Computed values

r²SCAN+rVV10 with HSE06 band edges run on hexagonal C (0001)/cubic TbN (100) stack (remark: this method failed a lab check: a barrier's change between two metals on one substrate; 4f levels left out) finished: n-type Schottky barrier = 0.459 eV, p-type Schottky barrier = 0.270 eV
r²SCAN+rVV10 with HSE06 band edges run on Fd-3m YPt2(110) on Fm-3m GeTe(110) (remark: this method failed a lab check: a barrier's change between two metals on one substrate) finished: n-type Schottky barrier = 0.333 eV, p-type Schottky barrier = -0.0519 eV
r²SCAN+rVV10 with HSE06 band edges run on tetragonal In (001)/cubic Bi₄Si₃O₁₂ (100) stack (remark: this method failed a lab check: a barrier's change between two metals on one substrate) finished: n-type Schottky barrier = 1.88 eV, p-type Schottky barrier = 2.96 eV
r²SCAN+rVV10 with HSE06 band edges run on cubic PaN (110)/orthorhombic LaLuO₃ (001) stack (remark: this method failed a lab check: a barrier's change between two metals on one substrate) finished: n-type Schottky barrier = 2.25 eV, p-type Schottky barrier = 4.31 eV
r²SCAN+rVV10 with HSE06 band edges run on tetragonal Ni₃P (110)/tetragonal Cu₂ZnGeS₄ (110) stack (remark: this method failed a lab check: a barrier's change between two metals on one substrate) finished: n-type Schottky barrier = 0.369 eV, p-type Schottky barrier = 1.29 eV
r²SCAN+rVV10 with HSE06 band edges run on Ag (001) deposited on Li₂CO₃ (001) finished: n-type Schottky barrier = 3.19 eV
r²SCAN+rVV10 with HSE06 band edges run on Pnma ZrGe(001) on I4/mmm Ba4Sb2O(001) (remark: this method failed a lab check: a barrier's change between two metals on one substrate) finished: n-type Schottky barrier = 0.372 eV, p-type Schottky barrier = 0.584 eV
r²SCAN+rVV10 with HSE06 band edges run on P-3m1 Ti2O(0001) on R-3m YOF(0001) (remark: this method failed a lab check: a barrier's change between two metals on one substrate) finished: n-type Schottky barrier = 1.61 eV, p-type Schottky barrier = 5.05 eV
r²SCAN+rVV10 with HSE06 band edges run on orthorhombic Ni₂Si (001)/cubic K₃OI (100) stack (remark: this method failed a lab check: a barrier's change between two metals on one substrate) finished: n-type Schottky barrier = -0.110 eV, p-type Schottky barrier = 2.47 eV
r²SCAN+rVV10 with HSE06 band edges run on cubic YPt₂ (110)/tetragonal Ba₂PbO₄ (110) stack (remark: this method failed a lab check: a barrier's change between two metals on one substrate) finished: n-type Schottky barrier = -0.245 eV, p-type Schottky barrier = 2.65 eV
r²SCAN+rVV10 with HSE06 band edges run on Bi (011̄2)/single-layer InSe contact (remark: this method failed a lab check: a barrier's change between two contacts, against spectra) finished: n-type Schottky barrier = 0.162 eV, p-type Schottky barrier = 2.25 eV
r²SCAN+rVV10 with HSE06 band edges run on cubic Nb (100)/orthorhombic Al₂TiO₅ (011) stack (remark: this method failed a lab check: a barrier's change between two metals on one substrate) finished: n-type Schottky barrier = 0.485 eV, p-type Schottky barrier = 4.24 eV
r²SCAN+rVV10 with HSE06 band edges run on TaN (101̄0) [P6̄m2]/monoclinic SrGa₄O₇ (100) stack (remark: this method failed a lab check: a barrier's change between two metals on one substrate) finished: n-type Schottky barrier = 2.02 eV, p-type Schottky barrier = 2.36 eV
r²SCAN+rVV10 with HSE06 band edges run on rhombohedral Ni₃S₂ (011̄2)/tetragonal NbBO₄ (100) stack (remark: this method failed a lab check: a barrier's change between two metals on one substrate) finished: n-type Schottky barrier = 0.638 eV, p-type Schottky barrier = 3.66 eV
r²SCAN+rVV10 with HSE06 band edges run on Ru (0001) deposited on Nb₂O₅ (111) finished: n-type Schottky barrier = 0.562 eV
r²SCAN+rVV10 with HSE06 band edges run on orthorhombic PtSi (101)/monoclinic ZrSe₃ (001) stack (remark: this method failed a lab check: a barrier's change between two metals on one substrate) finished: n-type Schottky barrier = 0.198 eV, p-type Schottky barrier = 0.748 eV